Task: estimate the r2SCAN+rVV10//rev-vdW-DF2 result for the reaction MoHCp(CO)* → MoH(CO)* + (Cp)* on Mo(110) (remark: the same calculation in rev-vdW-DF2 missed its lab check; the barrier may be too low, as DFT didn't follow the whole path; a much lower path may exist).
Answer: barrier height from the adsorbed reactant to the transition state 1.64 eV

Q: What does rev-vdW-DF2 give for CCHCHCO* → CHCHC* + CO* on Ru(0001) (remark: this method missed its lab check; the saddle is mainly another motion than the bond's breaking)?
A: The barrier height from the adsorbed reactant to the transition state is 0.79 eV.